- CuAuSn (P4/nmm): HSE06 theoretical band gap 0.00 eV